Simulation summary

amorphous In-Ga-Zn oxide (In:Ga:Zn = 1:2:1), O atom (bonded to 2 Ga and 1 Zn at 1.81 to 1.98 Å), defect-free, quenched sample 4
functional: r2SCAN
remark: such values missed their lab check; a learned potential made the glass
quadrupole coupling C_Q of ¹⁷O: 5.15 MHz
field-gradient asymmetry η: 0.38

amorphous mixed oxide of indium, gallium and zinc in the atomic proportions 2:3:1, Ga atom (bonded to 4 O at 1.83 to 1.93 Å), defect-free, quenched sample 2
functional: r2SCAN
remark: such values missed their lab check; a learned potential made the glass
quadrupole coupling C_Q of ⁷¹Ga: -24.6 MHz
field-gradient asymmetry η: 0.49

amorphous In-Ga-Zn oxide (In:Ga:Zn = 1:3:2), O atom (of a hydroxyl; neighbours Zn at 2.03 Å (which has 5 O), In at 2.11 Å (6 O), Zn at 2.23 Å (6 O); H at 0.967 Å; 0.97 Å from the defect) at interstitial H (charge +1; as a hydroxyl; nearest metals Zn at 2.4 Å, In at 2.4 Å, Zn at 2.5 Å, Zn at 2.7 Å and Zn at 2.7 Å), 1 eV broadening, energy scale calibrated to ZnO's measured peak
functional: r2SCAN with half a core hole
remark: not checked against measurements; a learned potential made the glass
peak cross-section of the O K-edge absorption (1st of 3 peaks): 1.04 Mb
peak cross-section of the O K-edge absorption (2nd of 3 peaks): 0.99 Mb
peak cross-section of the O K-edge absorption (3rd of 3 peaks): 1.12 Mb

CH3O* → HCHO* + H* on Mo(110)
functional: r2SCAN+rVV10//rev-vdW-DF2
remark: not checked against measurements
reaction energy (each species adsorbed separately): -0.32 eV

quartz-type GeO2, chlorine interstitial (Cl_i)
functional: r2SCAN
remark: this charge state isn't settled
distance from the Cl atom to its nearest neighbour, O (charge +5): 1.42 Å
distance from the Cl atom to its nearest neighbour, O (charge +3): 1.59 Å
distance from the Cl atom to its nearest neighbour, O (charge 0): 2.37 Å
distance from the Cl atom to its nearest neighbour, Ge (charge -1): 2.33 Å

HF + Si(OH)(NH2)3 reaction yielding NH3 + SiF(OH)(NH2)2 in water, undissociated molecules at 1 mol/L in pure water, no explicit solvent
functional: r2SCAN-D4/SMD//B3LYP-D4
remark: checked against only a few measurements; the continuum hydrates HF too weakly
Gibbs energy of reaction at 25 °C: -97.8 kJ/mol

reaction Al(acac)(CH3)2* → Al(acac)(CH3)* + CH3* on Al/Ir-terminated IrAl(110), acac: acetylacetonate
functional: rev-vdW-DF2
remark: this method puts whole depositions too far uphill; a bond is so stretched that an adsorbate may be little more than its pieces
reaction energy (each species adsorbed separately): -0.60 eV

bare (111) face of Pt, one impact of a neutral 6.8 eV Xe atom, incident at 30° from the normal, on a line that passes 1.11 Å from Pt at the top and 1.77 Å from Pt at the top, slab at 0 K, depths below the host's highest atom, negative above it
functional: r2SCAN molecular dynamics
remark: one trajectory, not a mean
gain in potential energy (at 159.7 fs): 3.07 eV
gain in potential energy (at 201.7 fs): 2.75 eV
gain in potential energy (at 237.7 fs): 3.06 eV
gain in potential energy (at 309.7 fs): 2.43 eV
gain in potential energy (at 345.7 fs): 1.72 eV
gain in potential energy (at 387.7 fs): 1.08 eV

an extra Cu atom in borosilicate glass with four B to 15 Si, charge -1, mean over cells' lowest sites
functional: r2SCAN
remark: this method missed its lab check; the glass is a bond-switching model
distance from Cu to its nearest atom: 2.06 Å

amorphous In-Ga-Zn oxide (In:Ga:Zn = 1:1:4), O atom (bonded to 2 In and 2 Zn; 2.65 Å from the defect) at an O vacancy holding two H (charge 0; as two H on metals; the missing O was bonded to 4 Zn; nearest metals Zn at 1.9 Å, Zn at 2.0 Å, Zn at 2.1 Å, Zn at 2.1 Å and Zn at 3.7 Å)
functional: r2SCAN
remark: such values missed their lab check; a learned potential made the glass; includes a lasting rearrangement of the glass
quadrupole coupling C_Q of ¹⁷O: -2.43 MHz
field-gradient asymmetry η: 0.69

amorphous HfO2 with an OH density of 6.7 per nm², holding the product of O-H* + MoO2Cl2 → O-MoO2Cl* + HCl, H2 adsorbed, 1.19 nm² cell, gas at 10 Pa
functional: transition-state theory on HSE06-D3(BJ)//r2SCAN+rVV10
remark: not checked against measurements; one patch of a glass that a learned potential made
log10 of the equilibrium fractional coverage by the intact molecule, ignoring reactions (250 °C): -7.1

pair of neutral Br and Pb atoms in vacuum, lowest electronic state found, relative to the separate atoms
functional: scalar-relativistic PBE0
remark: not checked against measurements; lacks spin-orbit coupling, which matters here
interaction energy (1.1 Å apart): 162.8 eV
interaction energy (1.2 Å apart): 106.5 eV
interaction energy (1.3 Å apart): 70.46 eV
interaction energy (1.4 Å apart): 46.65 eV
interaction energy (1.5 Å apart): 30.56 eV
interaction energy (1.6 Å apart): 19.54 eV